Simulation summary

DFT-r2SCAN predicts that V$_{6}$IrAs (space group Pm-3) has an average Bader charge of V of 0.66 e, an average Bader charge of Ir of -2.46 e and an average Bader charge of As of -1.51 e.
DFT-r2SCAN predicts that Mg$_{2}$ZnF$_{6}$ (space group P-3m1) has a calculated minimum direct band gap of 6.26 eV.
DFT-r2SCAN predicts that Hf$_{2}$BTe (space group R-3m) has a mean imaginary part of the interband dielectric function from 800 to 2500 nm of 8.2.
DFT-r2SCAN predicts that the 119Sn Mössbauer spectrum of BaSn5 (space group Immm) has a site-averaged isomer shift δ$_{IS}$ (CaSnO$_{3}$ or SnO$_{2}$ reference) of 2.47 mm/s.
DFT-r2SCAN predicts that Sr$_{2}$MgIn$_{4}$Al$_{3}$ (space group P-4m2) has an absolute value of the nuclear quadrupole coupling constant of magnesium of 5.12 MHz and a highest pure quadrupole resonance frequency of magnesium of 1.54 MHz.
DFT-r2SCAN gives YSc$_{3}$Rh$_{2}$ (space group Pmc2$_{1}$) a first-neighbor distance r(Sc–Rh) of 2.62 Å and a first-neighbor distance r(Y–Rh) of 2.88 Å.
DFT-r2SCAN gives NpZn$_{3}$As$_{3}$ (space group R-3) a calculated minimum direct band gap of 0.72 eV and a calculated fundamental gap including spin–orbit effects of 0.12 eV.
DFT-r2SCAN gives NbRu$_{3}$P$_{2}$ (space group Pmc2$_{1}$) an interband contribution to ε$_{2}$ at 3 eV of 23 and an interband contribution to ε$_{2}$ at 5 eV of 13.
DFT-r2SCAN gives iron rhodium (space group R-3m) a first-neighbor distance r(Fe–Rh) of 2.62 Å.
DFT-r2SCAN predicts that Hf$_{2}$FeCoIr$_{2}$Al$_{2}$ (space group P-4m2) has a shear modulus G of 111 GPa, a Young's modulus of 284 GPa, a lateral contraction ratio ν of 0.27, a D$_{calc}$ of 12.9 g/cm3, a bulk modulus of 207 GPa and a universal anisotropic index of 0.09.
DFT-r2SCAN gives Pt$_{6}$SnTe$_{2}$ (space group I4mm) a Pt 5d electron count per atom (filled states) of 9.0, an occupied Pt 5d band center relative to the Fermi level of -3.59 eV, a Sn 5s electron count per atom (filled states) of 1.4, an occupied Sn 5s band center relative to the Fermi level of -8.78 eV, a Sn 5p electron count per atom (filled states) of 2.5 and an occupied Sn 5p band center relative to the Fermi level of -5.46 eV.
DFT-r2SCAN gives Ru6Ga5Ge (space group Cmmm) a Ru 4d electron count per atom (filled states) of 7.5, an occupied Ru 4d band center relative to the Fermi level of -2.15 eV, a Ga 4s electron count per atom (filled states) of 0.9, an occupied Ga 4s band center relative to the Fermi level of -7.56 eV, a Ga 4p electron count per atom (filled states) of 2.0 and an occupied Ga 4p band center relative to the Fermi level of -4.08 eV.
DFT-r2SCAN gives Y$_{3}$ONS$_{2}$ (space group C2/m) a bulk elastic modulus of 90 GPa.
DFT-HSE06 gives K$_{2}$MnIn$_{2}$O$_{6}$ (space group C2/m) a calculated minimum direct band gap of 3.92 eV.
DFT-r2SCAN gives RhIrGa2 (space group Fm-3m) (remark: metallic, and in good metals electrons carry most of the heat) a K/G of 3.55, a speed of sound (longitudinal) of 4.88 km/s, a shear wave velocity of 2.21 km/s, an average acoustic velocity of 2.49 km/s, a Debye temperature of 310 K and a minimum lattice thermal conductivity of 0.90 W/m-K.
r2SCAN+rVV10 predicts that C$_{24}$H$_{20}$Br$_{2}$N$_{2}$O$_{4}$ (space group P-1) has a single-crystal elastic constant C11 of 21.8 GPa, a single-crystal elastic constant C12 of 6.1 GPa, a single-crystal elastic constant C13 of 9.1 GPa, a single-crystal elastic constant C22 of 21.2 GPa, a single-crystal elastic constant C23 of 7.3 GPa and a single-crystal elastic constant C33 of 16.5 GPa.
DFT-r2SCAN gives CuGa$_{4}$ (space group Cmcm) (remark: metallic, and in good metals electrons carry most of the heat) a K/G of 3.25, a speed of sound (longitudinal) of 3.98 km/s, a shear wave velocity of 1.86 km/s, an average acoustic velocity of 2.09 km/s, a Debye temperature of 243 K and a minimum lattice thermal conductivity of 0.65 W/m-K.
DFT-r2SCAN gives MgNi$_{2}$P$_{2}$ (space group I4/mmm) an interband contribution to ε$_{2}$ at 0.5 eV of 31, an interband contribution to ε$_{2}$ at 0.75 eV of 18, an interband contribution to ε$_{2}$ at 1 eV of 14, an interband contribution to ε$_{2}$ at 1.25 eV of 11, an interband contribution to ε$_{2}$ at 1.5 eV of 11 and an interband contribution to ε$_{2}$ at 2 eV of 8.7.
r2SCAN shifted to the HSE06 gap predicts that CsAc(CO$_{3}$)$_{2}$ (space group C2/c) has a direct absorption onset at α = 1 μm⁻¹ of 7.02 eV, a calculated absorption edge offset above E$_{g}$ of 0.60 eV, a direct absorption onset at α = 10 μm⁻¹ of 7.74 eV, a coefficient of direct absorption for 589 nm light of 0.00 per μm and a theoretical maximum power conversion efficiency of a 0.5 μm thick solar cell from direct absorption of 0.0 %.
DFT-HSE06 gives Ba2PmMoO6 (space group C2/m) (remark: 4f moments left out) a max abs(m) in Mo atomic spheres of 0.50 μ_B.
DFT-r2SCAN gives magnesium metaphosphate (space group C2/c) a K/G of 1.51, a speed of sound (longitudinal) of 7.42 km/s, a shear wave velocity of 4.40 km/s, an average acoustic velocity of 4.87 km/s, a Debye temperature of 647 K and a minimum lattice thermal conductivity of 1.8 W/m-K.
r2SCAN+rVV10 predicts that CrTe5 (space group P2/m) has a volume per atom of 29.2 Å3/atom.
r2SCAN+U shifted to the HSE06 gap gives MgV$_{3}$O$_{6}$ (space group P1) a RI at 589 nm (20° from the c axis) of 2.39, a RI (λ = 589 nm, close to the ac-plane normal) of 3.01 and a refractive index n at 7° from [100] (λ = 589 nm) of 3.39.
r2SCAN+rVV10 gives TaTeCl$_{9}$ (space group P-1) an average Bader charge of Ta of 2.60 e, an average Bader charge of Te of 1.88 e and an average Bader charge of Cl of -0.50 e.